Calculated properties

Measurements on GaP0.8As0.2 (alloy, F-43m) find a smallest direct gap of 2.44 eV (polycrystal, 1e+17 carriers per cm³, 300 K, electroreflectance). DFT (PBEsol) predicts that rhombohedral ordered GaP0.8As0.2 (R3m, rhombohedral) (P = 2 GPa) has a computed E_g^dir of 1.340 eV.
In the lab, unstrained SnO2 (P42/mnm) shows a band gap of 3.5 eV (approximate). r2SCAN meta-GGA predicts that tetragonal rutile tin dioxide ((110)-plane biaxial strain: +0.75%) has a computed E_g^dir of 1.579 eV.
DFT (PBE) gives cubic PbSrHfZrO6 (F-43m, cubic) a computed E_g^dir of 3.112 eV.
PBE0@PBE predicts that orthorhombic ordered Sn0.5Si0.5O2 (Cmmm, orthorhombic) (at the lattice parameters of SnGeO4) has a computed E_g^dir of 3.681 eV.